First-principles data

Within r2SCAN, BaCd2Cs2O4 (C2/m) is found to have a density-of-states mass of conduction electrons of 0.45 m₀, a Nc at room temperature of 7.5e+18 cm^-3, a ΔE to next CB of 1.96 eV, a mh of 3.3 m₀, a m*_DOS,h of 7.6 m₀ and an effective density of states in the valence band at room temperature of 5.3e+20 cm^-3.
PdScZn (I4mm) was studied in r2SCAN, where its CIE L* equals 73, its CIELAB a* equals -3, its CIE b* equals 7 and its CIELAB chroma equals 7.
Cs2NpO2Se2 (C2/m) was studied in r²SCAN+rVV10, where its magnetic moment equals 0.00 Bohr magnetons per atom.
Within r2SCAN, CrIr5Mo2 (Amm2) (remark: metallic, and in good metals electrons carry most of the heat) is found to have a K/G of 1.72, a vl of 5.67 km s⁻¹, a S-wave velocity VS of 3.24 km s⁻¹, an average sound velocity of 3.60 km s⁻¹, a ΘD of 443 K and a κph,min of 1.2 W/(m·K).
Within r2SCAN, Ga2Ir2Sr (Fddd) is found to have a 5d-projected electron count per Ir site in the occupied bands of 8.2, a DOS-weighted average of E − EF over occupied Ir 5d states of -2.43 eV, a 4s-projected electron count per Ga site in the occupied bands of 1.3, a DOS-weighted average of E − EF over occupied Ga 4s states of -6.80 eV, a 4p-projected electron count per Ga site in the occupied bands of 2.3 and a DOS-weighted average of E − EF over occupied Ga 4p states of -3.05 eV.
Within r²SCAN+U+rVV10, Cl5MnSnTl (C2/c) is found to have a me* of 1.20 m₀.
Within r2SCAN, Fe10LaY (Pmmm) is found to have a ħω_p of 3.63 eV, a vF,rms of 3.17 ×10⁵ m/s, a ρλ of 16.3 ×10⁻¹⁶ Ω m², a min. plasma freq. of 3.41 eV, a largest principal value of ωp of 3.85 eV and a resistivity scaling figure of merit ρλ for the best axis of 14.5 ×10⁻¹⁶ Ω m².
Within r2SCAN, Ca2Ga4MnPt3 (P-4m2) is found to have a Mn spin moment magnitude (with SOC) of 3.82 μB.
Ca2K3NbO6 (C2/m) was studied in r2SCAN, where its formation enthalpy equals -2.65 eV/atom.
Within r2SCAN, CaMg6Zr (P4/mmm) is found to have a B0 of 41 GPa.
Li2CuCl4 (C2/m) was studied in r2SCAN, where its formation enthalpy equals -1.50 eV/atom.
Within r²SCAN+U, F6MgRb2V (Fm-3m) is found to have a density-of-states mass of conduction electrons of 0.30 m₀, a Nc at room temperature of 4.1e+18 cm^-3, an energy difference from the first conduction band to the next with the same spin of 0.67 eV, an opposite-spin CB edge relative to the overall CB minimum of 0.31 eV, a mh of 20 m₀ and a m*_DOS,h of 27 m₀.